First-principles data

The (0001) surface of LaAlSi2S6 in R3 was studied in DFT-r2SCAN, where its specific surface energy equals 0.0 J m⁻². the KLa$_{2}$Au$_{4}$(001) surface in I4/mmm, No. 139 was studied in DFT-PBEsol, where its specific surface energy equals 0.3 J m⁻². Within DFT-r2SCAN, the YRuSi$_{2}$(150) surface in Cmcm, No. 63 is found to have a specific surface energy of 1.5 J m⁻². The (0001) surface of YNb3Se6 in P6322 was studied in DFT-r2SCAN (remark: may be polar), where its specific surface energy equals 1.2 J m⁻². Within DFT-r2SCAN, the Hf$_{2}$Ti$_{19}$Al$_{39}$(101) surface in Pmmm, No. 47 is found to have a specific surface energy of 2.0 J m⁻². Within r2SCAN+rVV10, the Ag$_{2}$ZnSnTe$_{2}$S$_{2}$(102) surface in Fmm2, No. 42 is found to have a specific surface energy of 0.4 J m⁻². the Cs$_{2}$Ti$_{3}$Bi$_{4}$Se(0001) surface in R$\bar{3}$m, No. 166 was studied in r2SCAN+rVV10, where its specific surface energy equals 0.2 J m⁻². Within r2SCAN+rVV10, the Cs$_{7}$Zn$_{12}$InSe$_{16}$(001) surface in P1, No. 1 is found to have a specific surface energy of 0.4 J m⁻². Within DFT-r2SCAN, the LiCoSi$_{2}$O$_{6}$(11$\bar{1}$) surface in C2/c, No. 15 (non-spin-polarized) is found to have a specific surface energy of 1.5 J m⁻². the Li$_{3}$B$_{2}$N$_{2}$(101) surface in Immm, No. 71 was studied in r2SCAN+rVV10, where its specific surface energy equals 0.6 J m⁻². Within DFT-r2SCAN, the Si$_{3}$O$_{6}$S(100) surface in P2$_{1}$, No. 4 is found to have a specific surface energy of 1.1 J m⁻². Within DFT-r2SCAN, the HfCo$_{3}$B$_{2}$(11$\bar{2}$1) surface in P6/mmm, No. 191 (non-spin-polarized) is found to have a specific surface energy of 2.9 J m⁻². Within DFT-r2SCAN, the Lu$_{2}$Mn$_{2}$B$_{7}$C(104) surface in Pmc2$_{1}$, No. 26 is found to have a specific surface energy of 2.1 J m⁻². Within r2SCAN+rVV10, the (14-50) surface of In6AlAs7 in R3 is found to have a specific surface energy of 0.7 J m⁻². the Zr$_{2}$Ti$_{19}$Al$_{39}$(010) surface in Pmmm, No. 47 was studied in DFT-r2SCAN, where its specific surface energy equals 1.9 J m⁻². the Ti$_{3}$Co$_{4}$Be$_{7}$Si(110) surface in Immm, No. 71 (non-spin-polarized) was studied in DFT-r2SCAN, where its specific surface energy equals 2.5 J m⁻². the 3R-LaCuO$_{2}$(01$\bar{1}$2) surface was studied in DFT-r2SCAN, where its specific surface energy equals 0.6 J m⁻². Within r2SCAN+rVV10, the GeS$_{2}$(10$\bar{1}$0) surface in P3$_{2}$21, No. 154 (remark: may be polar) is found to have a specific surface energy of 0.4 J m⁻². the VW$_{4}$Ge$_{2}$Si(210) surface in I4/mcm, No. 140 was studied in DFT-r2SCAN, where its specific surface energy equals 2.2 J m⁻². Within DFT-r2SCAN, the (010) surface of DyAlO3 in Pnma is found to have a specific surface energy of 1.7 J m⁻². Within DFT-r2SCAN, the CaTiN$_{2}$(201) surface in P4/nmm, No. 129 is found to have a specific surface energy of 1.3 J m⁻². The (101) surface of LaPtGa6 in P4/mmm was studied in DFT-r2SCAN, where its specific surface energy equals 1.0 J m⁻². Within r2SCAN+rVV10, the AsPO$_{5}$(110) surface in C2/c, No. 15 is found to have a specific surface energy of 1.0 J m⁻². the Sb$_{4}$OS$_{3}$Br$_{4}$(201) surface in P1, No. 1 was studied in DFT-r2SCAN, where its specific surface energy equals 0.1 J m⁻². Within DFT-r2SCAN, the TbZr$_{2}$Ru$_{3}$(103) surface in P4/mmm, No. 123 is found to have a specific surface energy of 2.1 J m⁻². The (133) surface of Ti3AlSi5 in Cmcm was studied in DFT-r2SCAN, where its specific surface energy equals 1.7 J m⁻². Within DFT-r2SCAN, the Y$_{2}$(CO$_{3}$)$_{3}$(011) surface in Amm2, No. 38 is found to have a specific surface energy of 0.5 J m⁻². Within r2SCAN+rVV10, the (100) surface of Cu2NS4 in C2/m is found to have a specific surface energy of 0.1 J m⁻². Within r2SCAN+rVV10, the Sr$_{2}$BiO$_{4}$(130) surface in Pbam, No. 55 is found to have a specific surface energy of 0.8 J m⁻². Within DFT-r2SCAN, the Ca$_{5}$YGe$_{3}$(101) surface in Imm2, No. 44 is found to have a specific surface energy of 0.6 J m⁻². the Ag$_{2}$TiTe$_{3}$(13$\bar{1}$) surface in C2/m, No. 12 was studied in r2SCAN+rVV10 (remark: perhaps lowered by a distortion), where its specific surface energy equals 0.3 J m⁻². the Cr$_{5}$B$_{3}$(112) surface in I4/mcm, No. 140 (non-spin-polarized) was studied in DFT-r2SCAN, where its specific surface energy equals 3.5 J m⁻².